Computed values

the reactant-side complex (gas-phase ligand exchange, WO(CH₃)₃Cl + Al(CH₃)₃ → WO(CH₃)₄ + Al(CH₃)₂Cl) (singlet) was studied in ωB97X-D3(BJ), where its W-Cl distance (bond that the reaction breaks) equals 2.27 Å, its W-Cl Mayer bond order (bond that the reaction breaks) equals 1.16, its Al-C distance (bond that the reaction breaks) equals 1.98 Å, its Al-C Mayer bond order (bond that the reaction breaks) equals 0.98, its W-C distance (bond that the reaction forms) equals 3.51 Å and its W-C Mayer bond order (bond that the reaction forms) equals 0.08. Within PBEsol on r2SCAN+rVV10 geometries, an unsupported (101) nanosheet comprising 6 cationic layers of t-HfO₂ (P42/nmc) (indexed on a 3.6 × 3.6 × 5.2 Å cell, with 2 H2O taken up on each face, doped with 2 La for Hf and 1 O vacancy per 45 Å² cell, dopants in the second cation layer at the face with the lower vacuum level before doping) (remark: not checked against measurements; sensitive to the arrangement of H) is found to have a change on doping in the vacuum-level step (face with the higher vacuum level before doping minus face with the lower vacuum level before doping) of 0.19 eV. Within r2SCAN + one-dimensional multiphonon theory with HSE06 coupling, Ag_Ge in rutile germanium dioxide (net spin 1 μB at charge 0 and 2 μB at charge -1) (remark: from an extrapolated curve; other routes probably dominate; depends on where the coupling is taken; such values missed their lab check badly, and real capture can be far faster) is found to have a direct multiphonon capture cross-section at 300 K (hole capture at charge -1) of 2.8e-18 cm². Within PBE0-D3(BJ)//ωB97X-D3(BJ), the gas-phase protolysis MoH(CH3O)Cp2 + CH3OH → Mo(CH3O)2Cp2 + H2 (remark: the same calculation in ωB97M-V missed its lab check on transition metals' reaction enthalpies) is found to have a reaction enthalpy at 298 K of 25.5 kJ/mol. Within r²SCAN, a Ga atom (bonded to 4 O; 3.11 Å from the defect) at interstitial H (charge +1; as a hydroxyl; nearest metals Ga at 2.3 Å, Ga at 2.4 Å, Zn at 2.5 Å, Zn at 2.9 Å and Ga at 3.1 Å) in a-InGaZnO (In:Ga:Zn = 1:3:2) (remark: such values missed their lab check; a learned potential made the glass; includes a lasting rearrangement of the glass) is found to have a quadrupole coupling C_Q of ⁷¹Ga of 11.1 MHz and a field-gradient asymmetry η of 0.16. Within binary-encounter-Bethe (BEB) theory on G0W0 levels//ωB97X-D3(BJ), gaseous SnMeI2 (name: diiodo(methyl)tin) (remark: not checked against measurements) is found to have a total electron-impact ionization cross section at 10 eV of 0.461 Å², a total electron-impact ionization cross section at 12 eV of 2.61 Å², a total electron-impact ionization cross section at 15 eV of 6.06 Å², a total electron-impact ionization cross section at 20 eV of 10.9 Å², a total electron-impact ionization cross section at 30 eV of 16.3 Å² and a total electron-impact ionization cross section at 50 eV of 19.0 Å². Within PBEsol on r2SCAN geometries, substitutional vanadium on an niobium site in a-Ni₆₀Nb₄₀ (mean over sites) (remark: not checked against measurements; a learned potential made the glass; only 2 sites gave a value) is found to have a substitution energy (against bulk V and bulk Nb) of 0.44 eV. the reaction of H₃PO₄ with Ge(SiH₃)₃–OH (model compound for SiGe) that cleaves the Ge–O linkage in aqueous solution (3 further explicit waters, etchant at 1 mol/L, direct path with no adduct) was studied in ωB97M-V/C-PCM//B3LYP-D4 (remark: this method missed its lab check), where its Gibbs energy of the reactant complex relative to the separated reactants (25 °C) equals 14.9 kJ/mol, its Gibbs energy of the transition state relative to the separated reactants (Ge-O forms, Ge-O breaks and 2 H transfers, 25 °C) equals 58.5 kJ/mol and its Gibbs energy of the product complex relative to the separated reactants (25 °C) equals -0.7 kJ/mol.